Calculated properties

| formula | space group | system | functional | remark | isotropic hyperfine parameter A_iso of ¹⁴N [MHz] | nitrogen-14 anisotropic hyperfine parameter (A∥ − a)/2 [MHz] |
|---|---|---|---|---|---|---|
| wurtzite aluminum nitride | P63mc | Pt atom occupying an Al lattice site (Pt_Al), charge +1, spin 1, about C3v symmetry, nucleus: N with 3 Al at 1.88 to 1.91 Å and 1 Pt at 2.05 Å, 2.05 Å from the atom with the most spin, mean of 3 alike | r2SCAN on HSE06 geometries | in a test radical the isotropic part was over 25% off the all-electron value | 12.2 | 4.62 |
| BN | F-43m | C on B's site next to a vacancy of N, charge +1, spin 1/2, about C3v symmetry, nucleus: N with 1 C at 1.47 Å and 3 B at 1.58 to 1.59 Å, 1.47 Å from the atom with the most spin, mean of 3 alike | r2SCAN on HSE06 geometries | in a test radical the isotropic part was over 25% off the all-electron value | 2.74 | 1.99 |